elpasolite Cs2KYF6
functional: HSE06 hybrid DFT
high-frequency dielectric constant: 2.09
index of refraction (n): 1.44
double refraction: 0.000
reflectivity below the band gap: 0.033
αe: 13.3 Å³ per formula unit

(NH4)2Cu(PO3F)2·2H2O (C2/m)
functional: r2SCAN+rVV10 and HSE06
remark: has imaginary modes
high-frequency dielectric constant: 2.35
index of refraction (n): 1.53
double refraction: 0.072
reflectivity below the band gap: 0.044
αe: 17.1 Å³ per formula unit
highest polar LO phonon frequency: 3604 cm⁻¹